First-principles data

| crystal | system | method | remark | result |
|---|---|---|---|---|
| Mg3Sb2(10-11) [P-3m1] covered by WTe2(001) [Pmn21] | - | r2SCAN+rVV10 | this method failed a lab check: work of separation | work of separation 0.37 J/m² |
| YSi2(001) [I41/amd] contact to AgCuS(010) [Cmcm] | - | r2SCAN+rVV10 with HSE06 band edges | this method failed a lab check: a barrier's change between two metals on one substrate | electron barrier 0.50 eV; hole barrier 0.63 eV |
| PtO2(010) [Pnnm] covered by CaPtF6(12-32) [R-3] | - | r2SCAN+rVV10 | - | work of separation 0.55 J/m²; shortest distance across 2.04 Å; interface dipole -0.96 eV |
| Pb(111) [Fm-3m] contact to PdSe2(001) [Pbca] | - | r2SCAN+rVV10 with HSE06 band edges | this method failed a lab check: a barrier's change between two metals on one substrate | hole barrier 0.44 eV |
| a-SiO2/largely crystalline HfO2 with a mixed BeO_x–TbO_x layer (75% Be, 25% Tb) | - | r2SCAN with HSE06's opening | a learned potential made the glass; 4f levels left out | calculated slab gap 5.055 eV |
| K3AuO(100) [Pm-3m] covered by Ca4Bi2O(001) [I4/mmm] | - | r2SCAN+rVV10 | - | shortest distance across 2.09 Å |
| Pt(111) in contact with zinc blende-type SiC(110) | - | r2SCAN+rVV10 | this method failed its lab check | work of separation 4.19 J/m²; work of adhesion (at most twice the metal's surface energy) 4.19 J/m²; contact angle 5 degrees |
| Be in place of Al or Ga at the interface of AlN on GaN(0001) | 2.85×10¹⁴ per cm² | r²SCAN | - | energy relative to the main interface site (in place of Ga, in the interior of GaN) 0.04 eV; energy relative to the main interface site (in place of Ga, in the fifth atomic layer of GaN) 0.01 eV; energy relative to the main interface site (in place of Ga, in the third atomic layer of GaN) 0.00 eV; energy relative to the main interface site (in place of Ga, in the first atomic layer of GaN) 0.02 eV; energy relative to the main interface site (in place of Al, in the second atomic layer of AlN) 0.21 eV; energy relative to the main interface site (in place of Al, in the interior of AlN) 0.43 eV |
| I4/mmm La2O2Te(102) on P-3m1 SrZn2P2(10-11) | - | r2SCAN+rVV10 | - | work of separation 0.77 J/m²; shortest distance across 2.03 Å; interface dipole -0.90 eV |
| MoSi2/H-terminated diamond(110) contact | - | r2SCAN with HSE06 band edges | this method failed its lab check | electron barrier 4.90 eV; hole barrier 0.39 eV |
| Ta5Si3/4H-SiC(0001) contact | - | r2SCAN with HSE06 band edges | this method failed its lab check | electron barrier 1.24 eV; hole barrier 1.89 eV |
| MgIn on 6H-SiC(000-1) | - | r2SCAN with HSE06 band edges | this method failed its lab check | electron barrier 1.10 eV; hole barrier 1.81 eV |
| MgI2(0001) [P-3m1] covered by Mo2B(101) [I4/mcm] | - | r2SCAN+rVV10 | - | shortest distance across 2.82 Å; interface dipole 1.14 eV |
| GaAs0.8125P0.1875/GaAs on GaAs(110) | - | HSE06 + spin-orbit coupling | - | electron barrier from the first layer into the second -0.064 eV; hole barrier from the first layer into the second -0.064 eV; calculated first layer's gap 1.433 eV; calculated second layer's gap 1.304 eV |
| I-43d Y2C3(110) on P42/mnm SnO2(100) | - | r2SCAN+rVV10 | - | shortest distance across 2.09 Å; interface dipole -3.00 eV |
| SrS(100) [Fm-3m] covered by TaNi2(001) [I4/mmm] | - | r2SCAN+rVV10 | this method failed a lab check: work of separation | work of separation 1.05 J/m² |
| P63/mmc Hf2S(10-12) on P2/c MgWO4(11-1) | - | r2SCAN+rVV10 with HSE06 band edges | this method failed a lab check: a barrier's change between two metals on one substrate | electron barrier 0.24 eV; hole barrier 4.57 eV |
| Mo2B/AlN(10-10) contact | - | r²SCAN | - | interface energy 3.15 J/m² |
| Sm2O2Se(01-11) [P-3m1] covered by V2GaC(0001) [P63/mmc] | - | r2SCAN+rVV10 | this method failed a lab check: work of separation | work of separation 1.94 J/m² |
| La in place of Ni at the interface of NiSi2(001) on Si(001) | 1.69×10¹⁴ per cm² | r²SCAN | another sort of site lies lower; the Fermi level reaches a band edge; a lone dopant may differ; an idealized interface; this method failed its lab check | electron barrier -0.04 eV; hole barrier 0.82 eV |
| Pm-3m NiAl(111) on Pnma Pt2Ge3(100) | - | r2SCAN+rVV10 | - | work of separation 3.54 J/m²; shortest distance across 2.37 Å; contact potential -0.16 eV |
| Ag2GeO3(011) [P212121] covered by TaRu(101) [P4/mmm] | - | r2SCAN+rVV10 | this method failed a lab check: work of separation | work of separation 3.30 J/m² |
| Co(0001) on TiO2(101) (anatase structure) | - | r2SCAN+rVV10 with HSE06 band edges | - | electron barrier 0.19 eV |
| monolayer MoSi2N4 supported on Ti2CCl2 | - | r2SCAN+rVV10 with HSE06 band edges | this method failed a lab check: a barrier's change between two contacts, against spectra | electron barrier 1.355 eV; hole barrier 1.022 eV |
| BaSiO3(001) [P212121] covered by Bi2O2Te(112) [I4/mmm] | - | r2SCAN+rVV10 | - | work of separation 0.72 J/m²; shortest distance across 2.35 Å; interface dipole 1.45 eV |
| a-Ti0.9Dy0.1O1.95 gate dielectric on Ga2AsP | - | r2SCAN with hybrid band edges | a learned potential made the glass; this method failed its lab check; 4f levels left out | electron barrier 0.248 eV; hole barrier 2.492 eV |
| CoSi2 on F-terminated diamond(001) | - | r2SCAN with HSE06 band edges | this method failed its lab check | electron barrier 2.06 eV; hole barrier 3.24 eV |
| ZnPtF6(01-12) [R-3] covered by C(110) [Fd-3m] | - | r2SCAN+rVV10 | - | shortest distance across 1.36 Å |
| ZnMgSe (93.75% Zn)/Ge heterojunction on a (110) GaAs substrate | - | HSE06 + spin-orbit coupling | - | hole barrier from the first layer into the second -1.613 eV; calculated first layer's gap 2.373 eV; calculated second layer's gap 0.711 eV |
| a-SiO2/largely crystalline HfO2 with a mixed AlO_x–PbO_x layer (75% Al, 25% Pb) | - | r²SCAN | a learned potential made the glass | threshold shift -0.208 V; added thickness 2.216 Å; energy per cation from its crystalline oxide 0.149 eV |
| WSTe/GeSe van der Waals heterostructure | - | r2SCAN+rVV10 with HSE06 band edges | this method failed a lab check: barrier for holes | hole barrier from the lower sheet into the upper -0.309 eV |
| Al(111) in contact with IrSi(011) | - | r2SCAN+rVV10 | this method failed its lab check | work of separation 2.61 J/m²; work of adhesion (at most twice the metal's surface energy) 2.06 J/m²; contact angle 0 degrees |